formula, space group, system, theory, result, lab value
ordered Hf0.5Zr0.5Ga, C2, -, r2SCAN, density of states within about 0.4 eV of the Fermi level 0.538 states/eV per atom; energy relative to the I-4m2 order 0.154 meV/atom, -
delta-Ni2Si, -, +1% strain applied along the [010] axis, SCAN+rVV10, density of states within about 0.4 eV of the Fermi level 0.398 states/eV per atom, -
sigma-Ta2Al, P42/mnm, "+2.4% biaxial strain in (001), no Poisson relaxation", PBEsol, "density of states within about 0.4 eV of the Fermi level 0.663 states/eV per atom; energy relative to the unstrained cell 25.01 meV/atom; mean in-plane stress, positive in tension 9.520 GPa", -
La4Pd3Rh, P-1, -, HISS, density of states within about 0.4 eV of the Fermi level 0.556 states/eV per atom, -
molybdenum carbide MoC, P63/mmc, -, r2SCAN, density of states within about 0.4 eV of the Fermi level 0.355 states/eV per atom; shear modulus (Hill average) 222.6 GPa; Young's modulus (Hill average) 552.0 GPa; Poisson's ratio (Hill average) 0.240; longitudinal speed of sound in a polycrystal 8.712 km/s; transverse speed of sound in a polycrystal 5.094 km/s, MoC (hexagonal): Poisson's ratio 0.204
intermetallic Cu3IrZn8, Pm-3m, -, PBEsol, density of states within about 0.4 eV of the Fermi level 0.366 states/eV per atom, -
ordered In0.625Ga0.375Bi, C2/m, -, HSE12s, density of states within about 0.4 eV of the Fermi level 0.529 states/eV per atom, -
BAl5N5Sb, P3m1, -, r²SCAN+rVV10, density of states within about 0.4 eV of the Fermi level 0.109 states/eV per atom, -
GaB5N3As3, Cm, -, r2SCAN, density of states within about 0.4 eV of the Fermi level 0.098 states/eV per atom, -
Si4Ge7C5, Pm, -, vdW-DF-C09, density of states within about 0.4 eV of the Fermi level 0.208 states/eV per atom, -
intermetallic Pd2AuCuSn4, P-31m, -, r2SCAN, density of states within about 0.4 eV of the Fermi level 0.351 states/eV per atom; energy relative to the P-3m1 order 10.23 meV/atom, -
tantalum zirconium tin oxide TaZr3SnO10, R3m, -, LDA, density of states within about 0.4 eV of the Fermi level 0.140 states/eV per atom, -